Simulation summary

GGA-PBEsol gives SnGe2S3 (P-3m1) an energy of formation of -0.3 eV per atom.

HSEsol predicts that a 2D sheet of VZrSe2Te2 (remark: doubtful) has a largest spin moment on one atom of 1.738 μB.

GFN1-xTB (tight binding) gives 33R-SiC a mean electron mass of 0.58 electron masses. When SiC (phase not stated) is measured, the electron mass is 0.6 m_e.

GGA-PBEsol gives HgSnPb2Te4 (P4/mmm) a density of states within about 0.2 eV of the Fermi level of 0.284 states/eV per atom, a shear modulus (Hill average) of 18.56 GPa, a Young's modulus (Hill average) of 49.09 GPa, an elastic constant C11 of 75.77 GPa, an elastic constant C12 of 48.60 GPa and an elastic constant C13 of 18.98 GPa.